Simulation summary

- sinoite (Si2N2O), substitutional Sn on the Si site, charge -1, spin 1/2, about C1 symmetry, nucleus: N with 2 Si at 1.66 Å and 1 Sn at 2.07 Å, 2.07 Å from the atom with the most spin: PBEsol on HSE06 geometries (remark: this charge is never the stable one) ¹⁴N Fermi contact hyperfine constant 50.2 MHz, b(¹⁴N) in A∥ = a + 2b 7.30 MHz, ¹⁴N quadrupole coupling constant e²qQ/h -1.71 MHz, integrated spin magnetization in the atom's Voronoi volume 0.156 electrons
- bare m-HfO2(-111) surface, C atom (bonded to 3 H and Si; one of 6 alike) of intact adsorbed SiMe3(NHSiMe3), coverage 0.76 per nm²: HSE06 ΔSCF on r²SCAN+rVV10 geometries (remark: not checked against measurements; at best metastable, as a reacted form is lower) core-level C 1s binding-energy shift (relative to C bonded to 3 H and Si in gaseous SiMe3(NHSiMe3)) 0.27 eV
- methylated amorphous SiO2 (a model of SiOCH), with 2.8 Si-CH3 and 1.4 OH per nm², reaction ethanedithiol → C2H5S2* + H* (by S-H scission, opening one of the surface's Si-O bonds; ethanedithiol = 1,2-ethanedithiol), 1.45 nm² cell: optB88-vdW//r²SCAN+rVV10 (remark: not checked against measurements; one patch of a glass that a learned potential made; the slab may have a lower form) E(adsorbed products) − E(separated reactants) -0.42 eV
- YCoGa5 [P4/mmm, no. 123], r2SCAN structure: r²SCAN + SOC specific Sharvin conductance, (001) plane 0.320 ×10¹⁵ S/m², specific Sharvin conductance, (100) plane 0.476 ×10¹⁵ S/m², specific Sharvin conductance, (110) plane 0.512 ×10¹⁵ S/m², specific Sharvin conductance, (101) plane 0.455 ×10¹⁵ S/m², specific Sharvin conductance, (111) plane 0.488 ×10¹⁵ S/m²
- Si36F8O68 model of FSG (SiOF) containing 7 atom % F, reaction Si-F + HF → Si-F + HF of one molecule with one Si-F bond, at one 1.59 Å bond picked for a low product, with the attacked Si bonded to 1 F and 3 O, and the leaving F to 1 Si, in the product: r²SCAN+rVV10 (remark: the glass is a bond-switching model) d(Si–F) between the attacked atom and the F from the molecule 1.59 Å
- rutile TiO2 with 1 In for Ti and 1 Ta for Ti in 8 formula units, lowest arrangement found, stress-free, space group P1, the ideal rutile cell's axes a ≤ b, single domain at 0 K and fixed strain: DFT-PBEsol (remark: the same calculation in r2SCAN+rVV10 missed its lab check; functionals give different space groups; seems to include a switch that may be irreversible; the cell is polar, so this may be a frozen ferroelectric's response; undoped rutile TiO2 comes out much too soft) large-signal ε_r (E ∥ b, ±1 MV/cm) 207, induced polarisation along the b axis at 1 MV/cm, in the stiffer sense 15.66 μC/cm2, ESD at 1 MV/cm along b (stiffer bias polarity) 8.35 J/cm³, b-axis polarization induced by a 1 MV/cm field of the softer polarity 20.84 μC/cm2, energy stored per unit volume in a 1 MV/cm field along the softer of the ±b directions 5.03 J/cm³
- gas-phase reaction e + AlCl2(PH3) → PH3⁺ + AlCl2 + 2e: r²SCAN-D4//ωB97X-D3(BJ) (remark: not checked against measurements) thermochemical reaction threshold ΔE(0 K) 10.27 eV
- [001] symmetric tilt boundary Σ17(530) in Au (fcc): RPBE (remark: not checked against measurements) work of separation (W_sep) 1.06 J/m2
- O⁻ + SiCl⁺ ion-pair channel of gas-phase SiOCl under electron impact: r²SCAN-D4//ωB97X-D3(BJ) (remark: not checked against measurements) thermochemical reaction threshold ΔE(0 K) 11.81 eV
- underdense amorphous InGaZnO4 of density 5.53 g/cm³, H atom (of a hydroxyl; nearest O at 0.990 and 1.65 Å; its O has In at 2.10 Å (which has 5 O), In at 2.10 Å (6 O)) at interstitial H (charge +1; as a hydroxyl; nearest metals Ga at 2.5 Å, In at 2.7 Å, In at 2.7 Å, In at 2.8 Å and Zn at 3.1 Å): HSE06 on r²SCAN geometries (remark: such values missed their lab check, which had only other elements; a learned potential made the glass) ²H quadrupole coupling constant C_Q 0.212 MHz, quadrupole asymmetry parameter η 0.04
- Al adatom on the Al-terminated (100) surface of CsCl-type RuAl, ideal cut, lowest-energy termination: DFT-PBEsol (remark: the same calculation in r2SCAN missed its lab check on pure metals' adatoms; uses lower magnetic states in which it wasn't relaxed) saddle-point energy for migration relative to the initial site 0.42 eV, diffusion activation energy including the defect formation energy, for the stoichiometric crystal at 300 °C 2.45 eV
- polar orthorhombic HfO2 whose cation sites are 12.5% Al and 6.25% Ti, with 3.12% of the O sites vacant to compensate, stress-free, one quasi-random Hf26Al4Ti2O62 cell: DFT-PBEsol (remark: not checked against measurements; the polar phase is strongly distorted) calculated VBM–CBM gap (counting any defect levels) 2.83 eV
- gaseous WF(NH2), name: amidofluorotungsten: B2GP-PLYP-D3(BJ)//ωB97X-D3(BJ) (remark: not checked against measurements) vertical electron detachment energy of the anion 1.19 eV
- monoclinic (P21/c) Hf0.5Zr0.5O2 with Ti on 6.25% of the cation sites, clamped to the polar phase's (001) plane at +2% biaxial strain, in its own lowest orientation, one quasi-random Hf15Zr15Ti2O64 cell: DFT-PBEsol (remark: not checked against measurements) calculated VBM–CBM gap (counting any defect levels) 2.99 eV
- Si(100)-(2×1), with one OH and one H on each dimer, and every OH on the same side of the row, band of the symmetric C-H stretch of CH3 bonded to Si (3 modes per cell) at the reacting site after the step O-H* + SiMe3(NMe2) → O-SiMe3* + HNMe2, 1.2 nm² cell: rev-vdW-DF2 (remark: the product may have lower forms) average interatomic distance in the bonds that stretch 1.103 Å
- 5-atom Ti cluster on the Ta(110) surface, lowest heaped or upright form: r²SCAN+rVV10 r_min(Ti-Ti) within the cluster 2.51 Å, nearest-neighbor distance to a surface Ta atom 2.49 Å, q_B(cluster) 1.83 e, sum of the Hirshfeld spin moments of the cluster atoms 3.7 Bohr magnetons, cluster–support adhesion energy, E_adh (gas-phase cluster fixed in the adsorbed geometry as reference, positive for binding) 14.50 eV
- amorphous In-Zn oxide (In:Zn = 1:1), O atom (bonded to 4 Zn at 1.91 to 2.10 Å), defect-free, quenched sample 2: r²SCAN with semicore states (remark: such values missed their lab check; a learned potential made the glass; the sign means little, as η is near 1) ¹⁷O quadrupolar coupling constant C_Q 1.87 MHz
- Ir(CH2CHCH2)(CH2CHCH)(a) → Ir(CH2CHCH2)(a) + CH2CHCH(a) on the iridium (211) surface: harmonic transition-state theory on rev-vdW-DF2 (remark: this method missed its lab check on barriers) decadic logarithm of the forward rate coefficient in s⁻¹ at 200 °C 8.0, decadic logarithm of the forward rate coefficient in s⁻¹ at 300 °C 8.9, decadic logarithm of the forward rate coefficient in s⁻¹ at 400 °C 9.5, log10 of the site-normalized backward rate constant in s⁻¹ at unit coverages, 300 °C 5.6
- zinc-blende AlAs, C in an interstitial position, with the pure elements as reservoirs: r²SCAN with HSE06 band edges (remark: a lower state may be missing; not checked against measurements) defect formation energy at mid-gap 4.45 eV, lowest-formation-energy charge state at midgap 0.00 e
- conversion of surface-bound Al(CH3)2 and MoOCl3 into surface-bound Al(CH3)2Cl and MoOCl2 on Mo(110): rev-vdW-DF2 (remark: further bonds break past the saddle) Mo-Cl bond length in the transition state (breaking bond) 2.85 Å, d_TS(Al-Cl), forming bond 3.67 Å, imaginary frequency of the transition state (magnitude, rigid slab) 84 1/cm, total net Bader charge of the adsorbed species in the TS geometry -1.86 e, zero-point energy correction to the forward activation energy 0.00 eV
- amorphous In2O3, In atom (bonded to 5 O; to 6 O without the defect; 2.74 Å from the defect) at interstitial H (charge -1; as a hydroxyl; nearest metals In at 2.6 Å, In at 2.7 Å, In at 2.7 Å, In at 3.2 Å and In at 3.2 Å): DFT-r2SCAN (remark: such values missed their lab check, which had only other elements; a learned potential made the glass; it may ionize in a larger cell; metals trap two of the electrons, and in HSE06 such forms are almost never as stable as charge +1; includes a lasting rearrangement of the glass) nuclear quadrupole interaction constant C_Q(¹¹⁵In) -268 MHz, quadrupole asymmetry parameter η 0.28
- α-Al2O3 [R-3c, no. 167], substitutional P on the Al site, charge -1, spin 1/2, about C3 symmetry, nucleus: Al with 6 O at 1.84 to 1.98 Å, 3.19 Å from the atom with the most spin, mean of 3 alike: DD-PBE0 on HSE06 geometries aluminum-27 nuclear quadrupole coupling eQV_zz/h -4.00 MHz, integrated spin magnetization in the atom's Voronoi volume 0.000 electrons
- gaseous GeH3OCHO: ωB97X-D3(BJ) electric dipole magnitude 1.76 D
- elementary step CCC* → C2* + C* on Mo5Si3(110) with Si termination: optB88-vdW//rev-vdW-DF2 (remark: not checked against measurements) reaction energy with each species adsorbed separately 1.33 eV